Computed values

| crystal | system | functional | remark | piezoelectric coefficient d33 [pm/V] | piezoelectric coefficient d31 [pm/V] | piezoelectric coefficient d15 [pm/V] | clamped-film piezoelectric coefficient d33,f along c [pm/V] |
|---|---|---|---|---|---|---|---|
| wurtzite AlN co-doped with Ga (8.33% of cation sites) and Y (8.33% of cation sites) | zero pressure, one Al40Ga4Y4N48 SQS, single-domain state | HSE06 | the same calculation in r2SCAN+rVV10 missed its lab check | 6.7 | -2.8 | -3.6 | 4.78 |